First-principles data

| Crystal | System | Theory | Remark | Result |
|---|---|---|---|---|
| chlorine substituting for oxygen in amorphous InGaZnO4 with a low density of 5.24 g/cm³ | on a fourfold O site with Ga (1.86, 1.90 Å) and Zn (2.03, 2.27 Å) neighbors in the pristine host, Fermi energy at the conduction band edge, with respect to ½Cl2 and ½O2 | r2SCAN | a learned potential made the glass; not checked against measurements; one site in one model | E_f (q = +1) 1.84 eV |
| Sn-substituted Pca2₁ HfO2, 18.8% of cation sites | fully relaxed, one Hf26Sn6O64 special quasirandom structure (SQS), single-domain, x_1 along the long axis and x_3 along P, with P referenced to fluorite | PBEsol | not checked against measurements; uncertain, as one strain is very soft | piezoelectric coefficient d33 -4.4 pm/V; piezoelectric coefficient d31 -11.9 pm/V; piezoelectric coefficient d32 -0.5 pm/V; piezoelectric coefficient d15 -7.7 pm/V; piezoelectric coefficient d24 3.7 pm/V |
| In-Ga-Zn oxide (amorphous, 2:1:1 metal atomic ratio) | O atom (bonded to 1 In and 2 Ga; to 1 In, 2 Ga and 1 Zn without the defect; 2.60 Å from the defect) at interstitial H (charge -1; as a hydroxyl; nearest metals Ga at 2.4 Å, Zn at 2.6 Å, Ga at 2.6 Å, Ga at 2.6 Å and In at 2.9 Å) | r2SCAN | not checked against measurements; a learned potential made the glass; the structure isn't a minimum in HSE06; metals trap two of the electrons, and in HSE06 such forms are almost never as stable as charge +1; includes a lasting rearrangement of the glass; without the cell's charged background, about 0.2 eV higher per unit of positive charge; with the core hole its sign may differ | initial-state chemical shift of the O 1s binding energy from its mean in the defect-free film 0.02 eV; initial-state ΔBE(O 1s) vs. the same atom without the defect -0.34 eV |
| MgO | F at an interstitial site, minimum-energy geometry along the jump path | r2SCAN | not checked against measurements | ΔV_rel (q = -1, EF = EV) 19.2 Å³; relaxation volume in charge state -1 with the Fermi level at the conduction band minimum 9.4 Å³ |